Computed values

compound	symmetry	case	functional	remark	result
monoclinic Ga2O3	-	B_Ga, neutral, B off-center at the tetrahedral Ga site, defect concentration 1 × 10²⁰ cm⁻³	PBEsol (partly with r2SCAN force constants) + T-matrix and Boltzmann transport	the same calculation in r2SCAN missed its lab check; the longest shear waves are probably too slow	mean phonon-defect scattering rate from the force-constant change alone (1 THz) 0.41 ns⁻¹
the reaction CHC* → C2* + H* on Mo(110) precovered with 14.3 O per nm²	-	1.12 nm² cell	r2SCAN+rVV10//rev-vdW-DF2	the same calculation in rev-vdW-DF2 missed its lab check on clean surfaces' barriers; the surface itself rearranges; the layer rearranges into a higher form than its reference, and a lower one may exist; an adsorbed atom has sunk below the surface; the search may have missed a lower arrangement of the layer; no saddle, and the path may rise further	energy of the proposed path's top above the separately adsorbed products 1.76 eV
gaseous Zn(C4H11NO)(acac)2 (C4H11NO has SMILES CN(C)CCO)	-	from the crystal with space group P-1, 2 formula units per primitive cell	rev-vdW-DF2	-	dipole moment 2.19 D; mean Zn-O bond length 2.152 Å; mean Zn-N bond length 2.202 Å
amorphous In-Ga-Zn-O (In:Ga:Zn = 2:1:3)	-	O atom (bonded to 1 Ga and 3 Zn at 1.83 to 2.19 Å), sample 1, generated by quenching, no defect introduced	HSE06 on r2SCAN geometries	such values missed their lab check; a learned potential made the glass	quadrupole coupling C_Q of ¹⁷O -4.63 MHz
amorphous In-Ga-Zn-O (In:Ga:Zn = 5:1:6)	-	O atom (neighbours Ga at 1.88 Å (which has 5 O), Zn at 2.00 Å (4 O), In at 2.12 Å (6 O); 2.57 Å from the defect) at an O vacancy holding two H (charge +1; as two H on metals; the missing O was bonded to 4 Zn; nearest metals Zn at 1.8 Å, Zn at 1.9 Å, Zn at 1.9 Å, Zn at 2.1 Å and Ga at 3.5 Å)	HSE06 on r2SCAN geometries	a learned potential made the glass; the structure isn't a minimum in HSE06; this form is never the stable one in HSE06	net s spin on the atom (in its PAW sphere) 0.002 electrons; net p spin on the atom (in its PAW sphere) 0.055 electrons
Rh(cyclo[C(CH2)CHCHCHCH])(chd)* dissociation on Rh(111) (forming Rh(chd)* + cyclo[C(CH2)CHCHCHCH]*)	-	chd: 1,3-cyclohexadiene	optB88-vdW//rev-vdW-DF2	this method puts whole depositions too far uphill	reaction energy (each species adsorbed separately) -0.29 eV
two-atom system of uncharged Kr and Ru in free space	-	lowest-energy state found, with respect to the isolated atoms	scalar-relativistic CCSD(T)	not checked against measurements	interaction energy (1 Å apart) 190.2 eV; interaction energy (1.1 Å apart) 121.1 eV; interaction energy (1.2 Å apart) 77.66 eV; interaction energy (1.3 Å apart) 50.56 eV; interaction energy (1.4 Å apart) 33.28 eV; interaction energy (1.5 Å apart) 22.07 eV
surface-bound SiH3CH3 on IrSi (011) in the b < a < c axis setting, Si-terminated	-	-	RPBE//rev-vdW-DF2	the same calculation in rev-vdW-DF2 missed its lab check	adsorption energy (negative if bound) 0.14 eV; formation energy (against CH4(g), SiH4(g) and H2(g)) 0.46 eV
an isolated pair of neutral Sr and Ta atoms	-	lowest electronic state found, classical scattering by the repulsive part of the potential, by centre-of-mass energy	scalar-relativistic ωB97M-V	not checked against measurements	momentum-transfer cross section (at 100 eV) 5.10 Å²; momentum-transfer cross section (at 300 eV) 3.25 Å²; momentum-transfer cross section (at 1000 eV) 1.83 Å²; momentum-transfer cross section (at 3000 eV) 1.01 Å²
the reaction Al(CH3)Cl2* → Al(CH3)Cl* + Cl* on Al-terminated γ-TiAl(110)	-	-	rev-vdW-DF2	this method missed its lab check	activation barrier from the adsorbed reactant 0.22 eV; energy of the transition state relative to the gas-phase reactant -1.50 eV
alpha-quartz SiO2	P3221	interstitial F next to interstitial F, charge -1, spin 1/2, about C1 symmetry, nucleus: Si with 4 O at 1.60 to 1.66 Å, 1.66 Å from the atom with the most spin	HSE06	this charge is never the stable one; HSE06, which gave the structure, may spread the hole too far; the isotropic part lacks core polarization	isotropic ²⁹Si hyperfine coupling a 20.2 MHz; axial ²⁹Si hyperfine coupling b (A∥ = a + 2b) -1.24 MHz
gas-to-solid reaction forming one TiSi2(s) from TiF4(g) and 4/3 Si3H8(g), with 2 SiF2(g) and 16/3 H2(g) as by-products	-	-	rev-vdW-DF2	this method missed its lab check, putting depositions too far uphill	electronic reaction energy 1.22 eV; reaction free energy with each gas at 1 bar (200 °C) -1.69 eV; reaction free energy with each gas at 1 bar (300 °C) -2.23 eV; reaction free energy with each gas at 1 bar (400 °C) -2.78 eV
Ir	Fm-3m, cubic	suspended (111)-oriented film, 1.11 nm in thickness,, 5 atomic planes, ordered array of 7.8 O adatoms per nm² on the upper surface, at 300 K, current flow in the [1-21] direction	PBEsol on rescaled r2SCAN geometries	not checked against measurements	ballistic conductance per width 21.8 G₀/nm; ballistic conductance per cross-sectional area 1.52 ×10¹⁵ S/m²; ratio to the bulk's ballistic conductance per area 0.753; ratio to the bulk's conductivity (at the same constant relaxation time) 0.532; ratio to the clean film's ballistic conductance (along the same crystal direction) 0.854
amorphous InGaZnO4	-	Ga atom (bonded to 5 O; 3.75 Å from the defect) at interstitial H (charge -1; as H on metal; nearest metals Ga at 1.6 Å, In at 2.1 Å, In at 2.7 Å, Zn at 3.3 Å and In at 3.4 Å)	r2SCAN	not checked against measurements; a learned potential made the glass; usually not the lowest form at this charge; without the cell's charged background, about 0.2 eV higher per unit of positive charge; with the core hole its sign may differ	initial-state Ga 1s binding-energy shift (relative to its element's mean in the defect-free film) 0.24 eV; initial-state Ga 1s binding-energy shift (relative to the same atom without the defect) 0.05 eV
HfSiO4 with an amorphous structure	-	reaction Hf-O + NH3 → Hf-NH2 + H-O of one molecule with one Hf-O bond, scission of a representative 2.16 Å bond, with 7 O around the attacked hafnium and 3 Hf around the leaving oxygen, whose other bonds lie 90° and 147° from it	PBE0-D3(BJ) on r2SCAN+rVV10 geometries	not checked against measurements; a learned potential made the glass; other bonds change too; the search is unsure in glasses with a metal	energy of the molecule beside the bond before it reacts (relative to the free gas and the empty glass) -0.86 eV
wurtzite GaN with Sc on 25% of the cation sites, with the dopants confined to every second basal plane	-	stress-free, Ga36Sc12N48 cell	HSE06	not checked against measurements	longitudinal sound speed along c at open circuit 7.59 km/s
surface reaction Ru(CH3)F4(ads) + H(ads) → RuF4(ads) + CH4(ads) on Ru(0001)	-	-	optB88-vdW//rev-vdW-DF2	the same calculation in rev-vdW-DF2 missed its lab check	activation barrier from the separately adsorbed reactants 1.24 eV
gaseous AlF3(py)	-	name: trifluoro(pyridine)aluminium	ωB97M-V without VV10//ωB97X-D3(BJ)	-	dipole moment 8.67 D
sinoite (Si2N2O)	-	N_O, q = -1	r2SCAN	such values missed their lab check; the frozen core may make Si's shifts 10 to 20% too large	initial-state Si 2p binding-energy shift from the perfect crystal (mean over 2 atoms 1.6 Å from the defect's centre) -1.78 eV; initial-state Si 2p binding-energy shift from the perfect crystal (mean over 2 atoms 3.3 Å from the defect's centre) -0.69 eV; initial-state Si 2p binding-energy shift from the perfect crystal (one atom 3.6 Å from the defect's centre) -0.66 eV
two-atom system of uncharged Ti and Tc in free space	-	lowest-energy state found, with respect to the isolated atoms	scalar-relativistic ωB97M-V	not checked against measurements	interaction energy (0.6 Å apart) 912.3 eV; interaction energy (0.7 Å apart) 524.5 eV; interaction energy (0.8 Å apart) 295.3 eV; interaction energy (0.9 Å apart) 168.8 eV; interaction energy (1 Å apart) 97.76 eV; interaction energy (1.1 Å apart) 56.25 eV
the aqueous cleavage of the In-O bond of In(OH)2(H2O)-OIn(OH)2(H2O) (a cluster model of In2O3) by F⁻	-	3 further explicit waters, etchant at 1 mol/L, a path on which the metal first binds the new group	r2SCAN-D4/SMD//B3LYP-D4	this method missed its lab check; the change with temperature is unreliable; the metal has fewer neighbors than in many solids, so may react far more easily than its film; the metal may hold too few waters; ωB97M-V's barriers on metals are below measured ones; forms with a further bridge, which can be much lower, were left out	log10 of the Eyring rate per bond in s⁻¹ (80 °C, 1 mol/L of etchant) 8.7
single Cl_Sc defect 4.8 Å beneath the Sc-terminated ScSi(010) surface	-	axes c < a < b, Cl relaxes off the site	rev-vdW-DF2	metastable, as a structure with a displaced host atom lies over 1 eV lower	height of Cl above the clean surface's top atoms -3.80 Å; displacement of Cl from the lattice site 1.02 Å; distance from Cl to the nearest Si 2.35 Å; distance from Cl to the nearest Sc 2.84 Å; Bader charge of Cl -0.83 e; largest displacement of a host atom 0.62 Å
reaction Ni(EtCp)* → Ni(cyclo[C(CHCH3)CHCHCHCH])* + H* on Si-terminated NiSi2(111)	-	-	rev-vdW-DF2	this method puts whole depositions too far uphill; a bond is so stretched that an adsorbate may be little more than its pieces	reaction energy (each species adsorbed separately) -0.09 eV
amorphous SiOCN with 11 at.% H (Si40O40N18C10H14 model)	-	reaction Si-C + NH3 → Si-NH2 + H-C of one molecule with one Si-C bond, at one 1.89 Å bond picked for a low transition state, with the attacked Si bonded to 2 O, 1 N and 1 C, and the leaving C to 2 H and 2 Si at angles of 101°, 111° and 118° to the bond	r2SCAN+rVV10	barely checked against measurements; the glass is a bond-switching model; probably about 0.2 eV too low, to judge by coupled cluster on molecules	transition-state energy (relative to the free gas and the empty glass) 1.06 eV; activation barrier (from the molecule's lowest state beside the bond) 1.25 eV
gas-phase GeH3(NCO) fragmentation yielding GeH3 and NCO	-	-	CCSD(T)//ωB97X-D3(BJ)	not checked against measurements	bond dissociation energy at 0 K 4.21 eV
perovskite-phase SrTiO3 with 2 lanthanum substituted for strontium and 1 strontium vacancy for every 8 formula units	-	most favorable arrangement found, cell and ions relaxed, space group P-4m2, referred to pseudo-cubic axes a ≤ b ≤ c	r2SCAN+rVV10	not checked against measurements	lattice constant a 3.880 Å; lattice constant b 3.880 Å; lattice constant c 3.894 Å; volume per formula unit 58.63 Å³; mean bond angle at the anions that join octahedra 169.5 degrees
the gas-phase dissociative electron attachment e⁻ + TiCl2(NH2) → TiCl(NH2)⁻ + Cl	-	-	r2SCAN-D4//ωB97X-D3(BJ)	not checked against measurements	thermochemical threshold energy at 0 K 4.31 eV
Mo(NtBu)2(NMe2)2 adsorbed on TiN(111), with a full layer of O in the places of the next N, and H on one O in three	-	molecular adsorption, coverage 0.62 nm⁻²	vdW-DF2	not checked against measurements; an idealized termination; at best metastable, as a reacted form is lower in r2SCAN+rVV10	adsorption energy (negative if bound) -0.86 eV
two-atom system of uncharged Ne and Mg in free space	-	spin treatment: unrestricted, state: lowest found	scalar-relativistic r2SCAN	-	net number of unpaired spins (0.125 Å apart) 2; net number of unpaired spins (0.15 Å apart) 2; net number of unpaired spins (0.2 Å apart) 2; net number of unpaired spins (0.25 Å apart) 2; net number of unpaired spins (0.3 Å apart) 2; net number of unpaired spins (0.35 Å apart) 2
otherwise H-covered Ge(110)	-	band of the Ge-Si stretch of SiH3 bonded to Ge (one mode per cell) at the reacting site after the step SiH4(g) → SiH3* + H* (at two bonded surface atoms (bare Ge and bare Ge)), 1.4 nm² cell	rev-vdW-DF2	the product may have lower forms	harmonic wavenumber 325 cm-1
amorphous In-Ga-Zn oxide (In:Ga:Zn = 4:1:1)	-	Zn atom (with a share of the trapped electrons; neighbours O at 1.88 and 1.94 Å; nearest metal In at 2.60 Å; 4.47 Å from the defect) at interstitial H (charge -1; as a hydroxyl; nearest metals Zn at 2.5 Å, In at 2.8 Å, In at 2.8 Å, Ga at 3.0 Å and Ga at 3.1 Å)	HSE06 on r2SCAN geometries	such values missed their lab check; a learned potential made the glass; it may ionize in a larger cell; metals trap two of the electrons, and in HSE06 such forms are almost never as stable as charge +1	quadrupole coupling C_Q of ⁶⁷Zn 48.5 MHz; field-gradient asymmetry η 0.40
amorphous In-Zn-O with In:Zn = 1:3	-	O atom (bonded to 1 In and 3 Zn; 3.01 Å from the defect) at an O vacancy holding one H (charge +1; as H on metal; the missing O was bonded to 1 In and 3 Zn; nearest metals Zn at 1.7 Å, In at 2.1 Å, Zn at 2.2 Å, Zn at 2.5 Å and Zn at 3.1 Å)	HSE06 on r2SCAN geometries	such values missed their lab check; a learned potential made the glass	quadrupole coupling C_Q of ¹⁷O -1.98 MHz